First-principles data

r²SCAN predicts that ScFe6Sn4Ge2 (space group P6/mmm) has a formation energy of -0.13 eV atom⁻¹.

r²SCAN+U gives Ba2NdMoO6 (space group P-1) a formation energy of -2.99 eV atom⁻¹.

r²SCAN predicts that tetragonal UNa₄O₅ (space group I4/m, No. 87) has a formation energy of -2.53 eV atom⁻¹. In the lab, it shows a formation enthalpy of -2457 kJ/mol, or -2.5465 eV/atom (298.15 K).

r²SCAN+rVV10 predicts that tetragonal SnMgAg₂Te₄ (space group I4̄2m, No. 121) has a formation energy of -0.34 eV atom⁻¹.

r²SCAN+rVV10 gives rhombohedral CdMgSeS (space group R3m, No. 160) a formation energy of -1.15 eV atom⁻¹.

r²SCAN gives cubic SnTiBa₂O₆ (space group Fm3̄m, No. 225) a formation energy of -2.94 eV atom⁻¹.

r²SCAN predicts that MoN (space group Pnma) has a formation energy of -0.52 eV atom⁻¹. As measured, MoN (phase not stated) has a formation enthalpy of -0.369 eV/atom.

r²SCAN+rVV10 gives TcH3C2O2Cl2 (space group P-1) a formation energy of -0.81 eV atom⁻¹.

r²SCAN predicts that orthorhombic barium peroxide (BaO₂) (space group Pnma, No. 62) has a formation energy of -2.06 eV atom⁻¹. As measured, BaO2 (I4/mmm) has a formation enthalpy of -629.7 kJ/mol, or -2.175 eV/atom (298 K).

r²SCAN predicts that perovskite CaZrS3 (space group Pnma) has a formation energy of -2.04 eV atom⁻¹.

r²SCAN predicts that monoclinic Bi₂Rh₃S₂ (space group C2/m, No. 12) has a formation energy of -0.42 eV atom⁻¹.

r²SCAN predicts that orthorhombic Y₃AsO₇ (space group Cmcm, No. 63) has a formation energy of -3.16 eV atom⁻¹.

r²SCAN gives Sr2SnSe3F2 (space group Pnma) a formation energy of -2.35 eV atom⁻¹.

r²SCAN predicts that rhombohedral Cu₃TeS₃Cl (space group R3m, No. 160) has a formation energy of -0.31 eV atom⁻¹.

r²SCAN gives monoclinic AlLa₂N₃ (space group C2/c, No. 15) a formation energy of -1.58 eV atom⁻¹.

r²SCAN predicts that trigonal manganese(II) hexacyanoruthenate(II) (Mn₂Ru(CN)₆) (space group P3̄1m, No. 162) has a formation energy of -0.02 eV atom⁻¹.

r²SCAN gives NdB2C2 (space group P4/mbm) a formation energy of -0.50 eV atom⁻¹.

r²SCAN predicts that orthorhombic Li₅NBr₂ (space group Immm, No. 71) has a formation energy of -1.12 eV atom⁻¹.

r²SCAN predicts that Sc4SiS3 (space group I4/mmm) has a formation energy of -1.82 eV atom⁻¹.

r²SCAN+U gives orthorhombic iron oxyfluoride (FeOF) (space group Pmn2₁, No. 31) a formation energy of -2.11 eV atom⁻¹.

r²SCAN gives rhombohedral RBBF (RbBe₂(BO₃)F₂) (space group R32, No. 155) a formation energy of -3.04 eV atom⁻¹.

r²SCAN gives orthorhombic NbCu₂NaS₄ (space group Ama2, No. 40) a formation energy of -0.89 eV atom⁻¹.

r²SCAN+rVV10 gives tetragonal SnCdAg₂Se₄ (space group I4̄2m, No. 121) a formation energy of -0.38 eV atom⁻¹. In experiments on SnCdAg2Se4 (orthorhombic, Cmc21), the formation enthalpy is -300.8 kJ/mol (298 K, EMF).

r²SCAN+rVV10 gives Ba(OH)I (space group Pnma) a formation energy of -2.10 eV atom⁻¹.

r²SCAN+U gives orthorhombic VAl₄O₇ (space group Cmcm, No. 63) a formation energy of -3.09 eV atom⁻¹.

r²SCAN gives LiGaRh4O8 (space group F-43m) a formation energy of -1.26 eV atom⁻¹.

r²SCAN predicts that monoclinic Cu₂AgF₆ (space group C2/m, No. 12) has a formation energy of -1.66 eV atom⁻¹.

r²SCAN predicts that monoclinic CuAgGeSe₃ (space group Cc, No. 9) has a formation energy of -0.26 eV atom⁻¹.

r²SCAN predicts that Ba3InRhO6 (space group R-3c) has a formation energy of -2.31 eV atom⁻¹.

r²SCAN+rVV10 predicts that orthorhombic InLaBa₂Te₅ (space group Cmc2₁, No. 36) has a formation energy of -1.61 eV atom⁻¹.

r²SCAN gives cubic ScCu₃Ba₄O₉ (space group Pm3̄n, No. 223) a formation energy of -2.28 eV atom⁻¹.

r²SCAN+rVV10 gives ZrGeTe4 (space group Cmc21) a formation energy of -0.60 eV atom⁻¹.